crystal & space group & system & functional & remark & result \\
\hline
low-density non-crystalline InGaZnO$_4$ (mass density 4.75 g/cm³) & - & Zn atom (bonded to 4 O; 2.61 Å from the defect) at interstitial H (charge -1; as a hydroxyl; nearest metals Zn at 2.6 Å, Zn at 2.6 Å, In at 2.7 Å, Ga at 2.8 Å and Ga at 3.1 Å) & r²SCAN & such values missed their lab check; a learned potential made the glass; metals trap two of the electrons, and in HSE06 such forms are almost never as stable as charge +1 & ⁶⁷Zn NQCC (C_Q) 29.6 MHz; quadrupole asymmetry parameter η 0.48 \\
process e⁻ + InF$_2$(OH) → InF$_2$⁻ + OH (DEA, gas phase) & - & - & ωB97M-V//ωB97X-D3(BJ) & not checked against measurements & thermodynamic energy threshold E$_{thr}$ at 0 K 0.23 eV \\
gallium zinc oxide (amorphous, 1 Ga per 1 Zn) & - & Zn atom (neighbours O at 1.89, 1.95 and 2.01 Å; nearest metal Ga at 2.62 Å; 2.51 Å from the defect) at an O vacancy holding one H (charge 0; as H on metal; the missing O was bonded to 2 Ga and 1 Zn; nearest metals Ga at 1.6 Å, Ga at 1.9 Å, Zn at 2.5 Å, Zn at 3.0 Å and Zn at 3.3 Å) & HSE06 on r2SCAN geometries & a learned potential made the glass; this form is never the stable one in HSE06 & local s spin magnetization inside the PAW sphere 0.028 electrons; p-orbital spin population in the atom's PAW sphere 0.051 electrons; d-orbital spin population in the atom's PAW sphere 0.020 electrons \\
In$_4$AsP$_3$ & P$\bar{4}$3m, No. 215 & germanium-for-phosphorus substitution, chemically ordered alloy, elemental reservoirs (Δμ$_i$ = 0 for all species) & HSE06 & not checked against measurements & formation energy for E$_F$ in the middle of the band gap 1.55 eV; q minimizing the formation energy E$_f$(q) at E$_F$ = E$_g$/2 above the VBM -1 e; energy of formation for net charge -1 with the electron chemical potential at the VBM 2.12 eV \\
wurtzite GaN with 16.7% Y on the cation sublattice & - & (0001) film, +1% biaxial strain, one Ga$_{40}$Y$_8$N$_{48}$ SQS & r²SCAN & not checked against measurements & thickness-mode electromechanical coupling coefficient kt² 6.8 % \\
Rh_i in amorphous Ru$_{37}$Ta$_{37}$N$_{26}$ & - & optimized from starting points in the largest free-volume pockets, avg. over sites & r²SCAN & a learned potential made the glass & Bader effective charge of Rh at its stable site, positive for electron loss -0.52 e; QTAIM atomic volume of Rh at the equilibrium position 16.8 Å³; atomic magnetic moment of Rh at a local energy minimum 0.0 Bohr magnetons; nearest-neighbour distance from Rh at its equilibrium position 2.25 Å \\
α-quartz SiO2 & P3221 & N on O's site next to interstitial Cu, charge +1, spin 1/2, about C1 symmetry, nucleus: O with 2 Si at 1.64 to 1.67 Å and 1 Cu at 2.20 Å, 2.2 Å from the atom with the most spin & HSE06 & - & isotropic ¹⁷O hyperfine constant A$_{iso}$ -24.4 MHz; ¹⁷O dipolar hyperfine coupling T (A∥ = a$_{iso}$ + 2T) -4.69 MHz; Voronoi spin population of the atom 0.023 electrons; integrated s spin density inside the atomic PAW sphere 0.003 electrons; p-orbital spin population in the atom's PAW sphere 0.020 electrons \\
β-SiC & - & platinum-for-silicon substitution & HSE06 & - & emission bandwidth at 300 K for hole capture by a center of charge 0 0.38 eV \\